1. wurtzite ZnO (space group P63mc), N on O's site next to S on O's site: PBE0 (remark: N_O–S_O(+4) may not be converged; N_O–S_O can rearrange into a lower defect) (4+/3+) thermodynamic transition level above the valence band edge 0.56 eV
2. SnPO3F (space group P21/c), O on F's site: r2SCAN+rVV10 with HSE06 band edges acceptor ionization energy (0/1−) 1.56 eV, (0/1−) thermodynamic transition level below the conduction band edge 2.90 eV
3. cubic AlGa₃Sb₄ (space group No. 215), Si-for-Ga substitution (SiGa): HSE06 (1+/0) thermodynamic transition level above the valence band edge 1.05 eV, donor ionization energy (1+/0) 0.01 eV
4. monoclinic Al₂Ag₂TeS₃ (space group No. 5), N-for-S substitution (NS), site 2b at 0 0.74 0.5: r2SCAN with HSE06 band edges acceptor ionization energy (0/1−) 0.22 eV, (0/1−) thermodynamic transition level below the conduction band edge 2.38 eV
5. zinc blende boron nitride, H-vacancy pair (Hᵢ–V_B): PBE0 (1+/0) thermodynamic transition level above the valence band edge 0.73 eV, acceptor ionization energy (0/1−) 2.28 eV, (1−/2−) thermodynamic transition level above the valence band edge 2.92 eV
6. monoclinic IGZO (InGaZnO₄) (space group No. 10), F-F pair (Fᵢ–Fᵢ), an ordered alloy: HSE06 (0/2−) thermodynamic transition level above the valence band edge 1.95 eV, (0/2−) thermodynamic transition level below the conduction band edge 1.03 eV
7. baddeleyite-type hafnia, La-Ba pair (LaHf–BaHf): PBE0 (remark: the host may rearrange around Ba_Hf–La_Hf(-1)) (1−/3−) thermodynamic transition level above the valence band edge 2.13 eV
8. chalcopyrite silver indium telluride, Sn-for-In substitution (SnIn): r2SCAN+rVV10 with HSE06 band edges (1+/0) thermodynamic transition level above the valence band edge 0.79 eV, donor ionization energy (1+/0) 0.20 eV
9. monoclinic Ba₃Bi₂P₄O₁₆ (space group No. 15), antisite Ba on the Bi sublattice (BaBi): HSE06 (remark: further charges may be stable) acceptor ionization energy (0/1−) 0.69 eV, (0/1−) thermodynamic transition level below the conduction band edge 4.84 eV
10. tetragonal thorium nitride bromide (ThNBr) (space group No. 129), Tm-for-Th substitution (TmTh): r2SCAN+rVV10 with HSE06 band edges (remark: 4f levels left out) (3+/1−) thermodynamic transition level above the valence band edge 0.89 eV, (3+/1−) thermodynamic transition level below the conduction band edge 2.74 eV
11. MgGa2Se2S2 (space group R-3m), Al on Mg's site: r2SCAN+rVV10 with HSE06 band edges (1+/0) thermodynamic transition level above the valence band edge 2.35 eV, donor ionization energy (1+/0) 0.03 eV
12. GeSi2As3 (space group C2/m), Te on As's site, site 4i at 0.04 0 0.33: HSE06 (1+/0) thermodynamic transition level above the valence band edge 1.21 eV, donor ionization energy (1+/0) 0.04 eV